Calculated properties

Q: What does r²SCAN+rVV10 give for a surface Co atom (bonded to 7 Si, and to Si of the adsorbate; 0.5 Å below the adsorbate-free surface's top heavy atom) beside intact adsorbed SiF2 on adsorbate-free CoSi₂(111) cut to expose an intact Si-Co-Si sandwich layer (adsorbed at a surface density of 0.91 × 10¹⁴ per cm²)?
A: The shortest Co–Si bond length is 2.26 Å, the largest bonded Co–Si distance is 2.45 Å and the surface–adsorbate Co–Si bond length is 2.16 Å.